Task: estimate the r²SCAN result for O6Ru2Sr (space group No. 162).
Answer: density 5.17 g/cc, energy above the convex hull of competing phases -46 meV per atom and energy of cohesion 5.16 eV atom⁻¹